First-principles data

| Crystal | Space group | System | Functional | Result |
|---|---|---|---|---|
| tetragonal PbSe2Sn | P4/mmm | - | PBE | bulk modulus B0 48 GPa |
| monoclinic ordered Si0.5Ge0.5 | Cm | As dopant on a Ge site (site 3 of 6), 1 of 18 replaced | MACE-MPA-0 (machine-learned potential) | ΔE_sub 0.01 eV |
| tetragonal AgORb | I4/mmm | Co dopant on an Ag site, 1 of 12 replaced | PBEsol | ΔE_sub -0.02 eV |
| ZrO2 | Pnma | neutral Zr vacancy, 24-atom cell | PBEsol | average outward relaxation of the first-neighbor shell around the defect 0.348 Å; largest host-atom relaxation distance 1.033 Å |